{"compound": "SrAuIn₆", "space_group": "P4/mmm, no. 123", "method": "the Boltzmann equation for a metal (r2SCAN, scaled by Ziman's formula, with PBEsol's spin-orbit correction)", "phonon-limited resistivity at 77 K by Ziman's formula in r2SCAN, with any correction for spin-orbit coupling [μΩ cm]": 5.30}
{"compound": "In3Se4", "space_group": "P1", "method": "r2SCAN+rVV10", "bulk modulus [GPa]": 31}
{"compound": "LiCu₂Bi₈As", "space_group": "P3m1, no. 156", "method": "rev-vdW-DF2", "density [g/cm³]": 8.86, "energy above competing phases [meV/atom]": 114, "states at Fermi level [per eV per atom]": 0.204}
{"compound": "Ag₆TeO₁₂", "space_group": "R3̄, no. 148", "method": "HSE06 hybrid DFT", "calculated least direct gap [eV]": 1.20}
{"compound": "hcp Al", "space_group": "P63/mmc", "method": "r2SCAN, for the best-conducting or the mean polarisation", "energy of the lowest plasmon for the best-conducting or the mean polarisation [eV]": 16.02}
{"compound": "UTe7O24", "space_group": "R-3", "method": "r2SCAN meta-GGA", "bulk modulus [GPa]": 96}
{"compound": "Nb₂Ge", "space_group": "Fddd, no. 70", "method": "r2SCAN meta-GGA", "density [g/cm³]": 8.39, "energy above competing phases [meV/atom]": 101, "cohesive energy [eV/atom]": 5.99, "states at Fermi level [per eV per atom]": 0.68}
{"compound": "Sc2S3", "space_group": "C2/m", "method": "r2SCAN meta-GGA", "bulk modulus [GPa]": 62}
{"compound": "Cu₅Be₅Zn₂", "space_group": "P4mm, no. 99", "method": "r2SCAN meta-GGA", "ratio of the second-greatest to the greatest of the three principal plasma energies": 1, "share of sunlight that a flat surface absorbs [%]": 19, "transmittance of daylight through a film 10 nm thick [%]": 59, "plasmonic quality −ε1/ε2 at 532 nm": 0.59, "reflectance at 532 nm [%]": 49, "contrast of the reflectance between polarisations at 532 nm [points]": 14}
{"compound": "LaCeCuO₄", "space_group": "P3m1, no. 156", "system": "temperature: 300, grain: 50", "method": "Boltzmann equation in the hybrid HSE06", "mean lattice thermal conductivity at 300 K by the Boltzmann equation in HSE06 [W/(m K)]": 5.32, "lattice thermal conductivity in its worst direction at 300 K by the Boltzmann equation in HSE06 [W/(m K)]": 5.10, "ratio of the best direction's lattice thermal conductivity to the worst's at 300 K by the Boltzmann equation in HSE06": 1.06, "mean width of the phonons, as a share of their frequency, at 300 K by the Boltzmann equation in HSE06 [%]": 3.08, "share of the lattice thermal conductivity that is tunnelling between modes at 300 K by the Boltzmann equation in HSE06 [%]": 4.63, "mean lattice thermal conductivity in HSE06 at 300 K in grains of 50 nm [W/(m K)]": 2.9}
{"compound": "Cu₉Al₃Ge", "space_group": "P4̄3m, no. 215", "method": "DFT (PBEsol)", "bulk modulus [GPa]": 145}
{"compound": "LiCuAl₇O₁₄H₅", "space_group": "R3m, no. 160", "method": "r2SCAN meta-GGA", "largest coupling of a longitudinal thickness vibration [%]": 23.4, "largest longitudinal piezoelectric strain coefficient [pC/N]": 28.8, "largest longitudinal piezoelectric stress coefficient [C/m²]": 11.71, "largest transverse coefficient e31,f of a clamped film [C/m²]": 1.67, "largest longitudinal piezoelectric voltage coefficient [mV m/N]": 19.4, "hydrostatic piezoelectric coefficient [pC/N]": 35.9}